DFT results

* 4H-SiC (P6₃mc), P-O pair (P(Si)–Oᵢ), lowest-energy structure taken separately for each charge: DD-r2SCAN (remark: not checked against measurements) relaxation volume (charge -1, Fermi level at the valence band top) 7.2 Å³, relaxation volume (charge -1, Fermi level at the conduction band bottom) 6.7 Å³, slope of the formation energy with tensile biaxial strain in the (001) plane (charge -1, Fermi level at the valence band top) -147 meV/%, slope of the formation energy with tensile strain under uniaxial stress along [100] (charge -1, Fermi level at the valence band top, minimum over orientations) -66 meV/%, slope of the formation energy with tensile strain under uniaxial stress along [100] (charge -1, Fermi level at the valence band top, maximum over orientations) -43 meV/%
* InP, B-H pair (B(In)–Hᵢ), lowest-energy structure taken separately for each charge: DD-r2SCAN relaxation volume (charge +1, Fermi level at the valence band top) -15.7 Å³, relaxation volume (charge +1, Fermi level at the conduction band bottom) -1.7 Å³, slope of the formation energy with tensile biaxial strain in the (001) plane (charge +1, Fermi level at the valence band top) 63 meV/%, slope of the formation energy with tensile strain under uniaxial stress along [110] (charge +1, Fermi level at the valence band top, minimum over orientations) -5 meV/%, slope of the formation energy with tensile strain under uniaxial stress along [110] (charge +1, Fermi level at the valence band top, maximum over orientations) 67 meV/%
* monoclinic HfO₂ (P2₁/c), N incorporated on the O sublattice (NO), lowest-energy structure taken separately for each charge: hybrid DFT (HSE06) (remark: not checked against measurements) relaxation volume (charge -1, Fermi level at the valence band top) 2.3 Å³, relaxation volume (charge -1, Fermi level at the conduction band bottom) 2.2 Å³, slope of the formation energy with tensile biaxial strain in the (001) plane (charge -1, Fermi level at the valence band top) -65 meV/%, slope of the formation energy with tensile strain under uniaxial stress along [100] (charge -1, Fermi level at the valence band top) -53 meV/%
* hexagonal close-packed Ti, S substitutional (STi): DFT (PBEsol) (remark: this method missed its lab check) relaxation volume -7.6 Å³, slope of the formation energy with tensile biaxial strain in the (001) plane -11 meV/%, slope of the formation energy with tensile strain under uniaxial stress along [100] (minimum over orientations) -80 meV/%, slope of the formation energy with tensile strain under uniaxial stress along [100] (maximum over orientations) 151 meV/%
* ZnGaInO₄ (P2/m), Au incorporated on the Ga sublattice (AuGa), cation-ordered supercell, global-minimum configuration found per charge state: DD-r2SCAN (remark: not checked against measurements) relaxation volume (charge +1, Fermi level at the valence band top) 9.6 Å³, relaxation volume (charge +1, Fermi level at the conduction band bottom) 13.3 Å³
* diamond cubic Si (Fd-3m), C on Si's site next to interstitial F, in its lowest form at each charge: hybrid DFT (HSE06) relaxation volume (charge -1, Fermi level at the valence band top) -18.5 Å³, relaxation volume (charge -1, Fermi level at the conduction band bottom) -15.6 Å³, slope of the formation energy with tensile biaxial strain in the (001) plane (charge -1, Fermi level at the valence band top, minimum over orientations) 141 meV/%, slope of the formation energy with tensile biaxial strain in the (001) plane (charge -1, Fermi level at the valence band top, maximum over orientations) 143 meV/%, slope of the formation energy with tensile strain under uniaxial stress along [110] (charge -1, Fermi level at the valence band top, minimum over orientations) 59 meV/%, slope of the formation energy with tensile strain under uniaxial stress along [110] (charge -1, Fermi level at the valence band top, maximum over orientations) 73 meV/%
* GaAs, B-O pair (BGa–OAs), lowest-energy structure taken separately for each charge: DFT (r2SCAN) relaxation volume (charge +1, Fermi level at the valence band top) -6.7 Å³, relaxation volume (charge +1, Fermi level at the conduction band bottom) 11.0 Å³, slope of the formation energy with tensile biaxial strain in the (001) plane (charge +1, Fermi level at the valence band top, minimum over orientations) -3 meV/%, slope of the formation energy with tensile biaxial strain in the (001) plane (charge +1, Fermi level at the valence band top, maximum over orientations) 110 meV/%, slope of the formation energy with tensile strain under uniaxial stress along [110] (charge +1, Fermi level at the valence band top, minimum over orientations) -20 meV/%, slope of the formation energy with tensile strain under uniaxial stress along [110] (charge +1, Fermi level at the valence band top, maximum over orientations) 64 meV/%
* MgO (Fm-3m), F on O's site next to a vacancy of Mg, in its lowest form at each charge: DD-r2SCAN (remark: not checked against measurements) relaxation volume (charge 0) 1.9 Å³
* rutile SnO₂, vacancy on the O sublattice (VO), lowest-energy structure taken separately for each charge: DFT (r2SCAN) (remark: not checked against measurements) relaxation volume (charge +2, Fermi level at the valence band top) 1.2 Å³, relaxation volume (charge +2, Fermi level at the conduction band bottom) 18.3 Å³, slope of the formation energy with tensile biaxial strain in the (001) plane (charge +2, Fermi level at the valence band top) 36 meV/%, slope of the formation energy with tensile strain under uniaxial stress along [100] (charge +2, Fermi level at the valence band top) 7 meV/%
* Ir, interstitial N atom (Nᵢ), minimum-energy geometry along the jump path: DFT (r2SCAN) (remark: the same calculation in PBEsol missed its lab check) relaxation volume 10.5 Å³
* CsCl-type AlRu, Nb incorporated on the Al sublattice (NbAl): DFT (PBEsol) (remark: not checked against measurements) relaxation volume 4.8 Å³, slope of the formation energy with tensile biaxial strain in the (001) plane -69 meV/%, slope of the formation energy with tensile strain under uniaxial stress along [100] -23 meV/%
* α-quartz SiO2 (P3221), As on Si's site next to F on O's site, in its lowest form at each charge: hybrid DFT (HSE06) (remark: not checked against measurements) relaxation volume (charge 0) 25.5 Å³, slope of the formation energy with tensile biaxial strain in the (001) plane (charge 0) -101 meV/%, slope of the formation energy with tensile strain under uniaxial stress along [100] (charge 0, minimum over orientations) -64 meV/%, slope of the formation energy with tensile strain under uniaxial stress along [100] (charge 0, maximum over orientations) -25 meV/%